First-principles data

formula; space group; case; theory; remark; defect formation energy [eV]
cotunnite-type CaH₂; -; neutral hydrogen vacancy (4-fold site), 24-atom cell, Ca-rich; SevenNet-0 (machine-learned potential); -; -0.2
MoVS₂Se₂; P3m1, no. 156; neutral sulfur on the selenium site (next to 3 Mo), 24-atom cell, from the pure elements; PET-OMat-S (machine-learned potential); doubtful: it includes the strain energy of another functional's geometry; -0.4
Nb₇MoN₈; Pmm2, no. 25; neutral niobium vacancy (site 2 of 5), 32-atom cell, from the pure elements; PET-MAD-S 1.6 (machine-learned potential); -; 1.9
Ta₆AlSiC₄; P6̄m2, no. 187; neutral tantalum vacancy (site 2 of 3), 48-atom cell, from the pure elements; MACE-MPA-0 (machine-learned potential); -; 3.6
Na₄BaS₂Br₂; P4/mmm, no. 123; neutral oxygen interstitial defect, 36-atom cell, from the pure elements; PBE+D3(BJ); doubtful: it includes the strain energy of another functional's geometry; -1.1
Ca2HfZrS6; R3; neutral Ca interstitial, 30-atom cell, from the pure elements; DFT (PBE); -; -1.7
MgInAlO₄; Imma, no. 74; neutral indium vacancy, 28-atom cell, from the pure elements; r2SCAN meta-GGA; -; 8.6
Li₄SiO₄; P1̄, no. 2; neutral oxygen vacancy (site 3 of 4), 54-atom cell, from the pure elements; MACE-MPA-0 (machine-learned potential); -; 6.2